Calculated properties

According to RPBE on rescaled rev-vdW-DF2 geometries, atomic nitrogen incorporated interstitially just below the Si-terminated (10-12) facet of TaSi2 (N coverage 9.8 atoms/nm² (10 per cell), most weakly bound atom at its most stable subsurface site within 2.15 Å of the surface, the rest staying adsorbed) (remark: the same calculation in rev-vdW-DF2 missed its lab check on pure metals; the layer reconstructs the surface, and other reconstructions may be lower; metastable, as a structure with a displaced host atom lies lower) has a ΔE vs. N(ads) of 0.09 eV.

According to r2SCAN+rVV10 on rescaled rev-vdW-DF2 geometries, atomic nitrogen incorporated interstitially just below the Si-terminated (021) facet of ZrSi2 (axes c < a < b, the most weakly bound atom of an adsorbed layer of 9.8 N atoms/nm² (6 per cell), with the others left on the surface, most stable site up to 2.58 Å deep) (remark: the same calculation in rev-vdW-DF2 missed its lab check on pure metals; the layer reconstructs the surface, and other reconstructions may be lower; metastable, as a structure with one of the layer's atoms under the surface lies lower) has a ΔE vs. N(ads) of 0.19 eV.

According to BEEF-vdW on rescaled rev-vdW-DF2 geometries, subsurface N_i beneath Ni/Si-terminated NiSi(010) (b shortest, c longest (b < a < c), N layer of 5.2 nm⁻², 3 per cell, least tightly bound atom in the most stable site at depth ≤ 2.15 Å, with the others still on the surface) (remark: the same calculation in rev-vdW-DF2 missed its lab check on pure metals) has a ΔE vs. N(ads) of 2.26 eV.

At the rev-vdW-DF2 level, atomic nitrogen incorporated interstitially just below the Al-terminated (100) facet of NiAl (N adlayer at 10.6 at./nm² (7 at./cell), most weakly held atom buried at its energetically preferred site 2.15–4.3 Å down, rest of the layer still on the surface) (remark: this method missed its lab check on pure metals) shows a ΔE vs. N(ads) of 2.85 eV.